Simulation summary

We ran an optimally tuned hybrid (PBE-based, with a spin-orbit correction) on AlAsO4 (space group I-4) and found that its calculated excess of the least direct gap over the band gap, by the optimally tuned hybrid is 0.00 eV.